DFT results

formula, symmetry, system, method, remark, result
α-aluminium oxide, R-3c, "V_O, -1 charge state, S = 1/2, symmetry close to C1", DD-PBE0 on HSE06 geometries, this charge is never the stable one, integrated spin density summed over all Al sites 0.70 electrons; integrated spin density summed over all O sites 0.30 electrons
a Ga dangling bond (backed by two As and one O) near the interface of Al2O3 on Ga-terminated GaAs(001), -, "0.8 Å into the GaAs from interface 1, the upper cation-terminated (001) face of GaAs against Al2O3, total charge 0, reaction: Ga-H + HF → Ga-F + H2", HISS, "one path at one site in one model; the start was held apart, and is no minimum; not checked against measurements", "energy of the reaction's starting structure, taking the isolated uncharged passivated site plus HF in vacuum as zero 0.79 eV"
(0001)-oriented β-Si₃N₄ with surface concentrations of 6.0 × 10¹⁴ NH₂/cm² and 6.0 × 10¹⁴ NH/cm², -, "surface N atom (bonded to H and Si, and to Ta of the adsorbate; donating an H bond to N; 0.1 Å above the adsorbate-free surface's top heavy atom) beside the adsorbed product of the step N-Ta(NMe2)4* + NH3 → N-Ta(NH2)(NMe2)3* + HNMe2 (earlier: Ta(NMe2)5 binds at N-H and loses NMe2 as HNMe2), surface coverage 0.67 nm⁻²", r2SCAN+rVV10, the product may have lower forms, nitrogen–hydrogen bond length 1.03 Å; nitrogen–silicon bond length 1.75 Å; distance from surface N to the bonded Ta atom of the adsorbate 2.00 Å; H···N distance as donor D in D–H···N 2.07 Å
polar orthorhombic HfO₂ (space group 29) with a cation-site Si fraction of 6.25%, -, "stress-free, single Hf₃₀Si₂O₆₄ special quasirandom structure, lowest-barrier path found without constraints for polarization reversal in 32 formula units", r2SCAN+rVV10, not checked against measurements; the path passes a structure below both polar states, "transition-state energy for polarization switching, relative to the initial polar state 11.9 meV per formula unit"